Simulation summary

K2CeMgSe4 in P2/m, no. 10 was studied in r²SCAN+rVV10 shifted to the HSE06 gap, where its refractive index n for 589 nm light polarised almost normal to the a–b plane equals 2.37, its refractive index n_b at 589 nm equals 2.74 and its n (λ = 589 nm, E at 9° to a) equals 2.85. CuOF2 in C2/m was studied in r²SCAN+rVV10, where its principal component of the electric field gradient at the copper site equals -18.1 ×10²¹ V/m², its (V_xx − V_yy)/V_zz at the Cu site equals 0.18, its magnitude of the Cu quadrupole coupling constant equals 96.2 MHz, its highest ν_NQR(Cu) equals 48.4 MHz, its principal component of the electric field gradient at the oxygen site equals 14.3 ×10²¹ V/m² and its (V_xx − V_yy)/V_zz at the O site equals 0.02. VAu7 in Fm-3m, no. 225 was studied in r²SCAN, where its ε_1 at 633 nm equals -17 and its imaginary part of the dielectric function at 633 nm equals 11. Within r²SCAN, AgBi3O6 in Cmc21, no. 36 is found to have an ε_1 at 633 nm of 5.2 and an imaginary part of the dielectric function at 633 nm of 3.7.